ZnAu2Ir2Ti4 (I4/mmm) / DFT (r2SCAN) / enthalpy of formation -0.60 eV per atom
(1 0 4)-oriented WSi surface (P4/mmm) / DFT (r2SCAN) / vacuum work function 4.70 eV
M-type TaHoO4 / hybrid DFT (HSE06) (remark: 4f levels left out) / calculated minimum direct band gap 5.90 eV
PbMn4Ge (P4/nmm) / DFT (r2SCAN) / enthalpy of formation 0.03 eV per atom
(01-12)-oriented ZnSrBaTeO6 surface (R-3) / band alignment (HSE06, as a correction to r2SCAN+rVV10) / energy difference E_C − E(H⁺/H₂) at pH 7 (HSE06, vacuum scale) 2.61 eV / VBM offset below the O₂/H₂O redox level at pH 7 (HSE06) 0.41 eV / lesser of the H₂ and O₂ evolution margins in neutral water at the lowest-energy facet with the HSE06 hybrid functional 0.41 eV
WAs2O7 (P21/c) / DFT (r2SCAN) / enthalpy of formation -1.60 eV per atom
(0 2 1)-oriented Al5Re3Sm4 surface (P21/m) / DFT (r2SCAN) / surface energy γ 1.49 J/m^2
NaZnP (P63/mmc), (0001) surface / DFT (r2SCAN) / surface energy γ 0.50 J/m^2
WRbO3 (Pm-3m) / DFT (PBEsol) / total magnetic moment per atom 0.00 Bohr magnetons per atom
BeZnSe2 (Pmc21) / DFT (r2SCAN) / G-modulus 40 GPa / elastic modulus (E) 101 GPa
Sn5Fe6ScGe (P-6m2) / DFT (r2SCAN) / enthalpy of formation -0.08 eV per atom
Ba4CaH4(CN2)3 (P4/mbm) / DFT (r2SCAN) / D_calc 3.94 g cm⁻³ / energy of cohesion 4.77 eV per atom
(0 2 1)-oriented Ti2Ga2O7 surface (C2/c) / DFT (r2SCAN) / VBM depth below vacuum 7.98 eV
cubic Laves phase Ir2Th, elements: metals / DFT (r2SCAN) / lowest E_f (antisite pair) 3.46 eV
beta-Mo2N, dilute limit of Cu doping / DFT (r2SCAN) / dilute heat of solution of Cu 0.85 eV / enthalpy of dissolution per Cu atom at saturation 0.85 eV / misfit volume of Cu -0.8 Å³ / heat of solution at saturation minus that from the element 0.00 eV
HfMn2O7 (Pa-3) / DFT (r2SCAN) / cell volume per atom 16.9 Å^3/atom